First-principles data

[PET-OMat-S (machine-learned potential)] orthorhombic Cu2GeSe3(010) slab, 17.8 Å film: surface energy σ = 0.25 J m⁻²
[DFT (PBEsol)] cubic Ni-Cu compound NiCu2(311) slab in Fm-3m, 11.4 Å film: surface energy σ = 1.81 J m⁻²
[DFT (PBE)] monoclinic Bi4PO4Cl(010) slab in C2/m, 5.8 Å film: surface energy σ = 0.54 J m⁻²
[SevenNet-l3i5 (machine-learned potential)] rock-salt YN in Fm-3m, (001) surface, 7.4 Å film: surface energy σ = 0.95 J m⁻²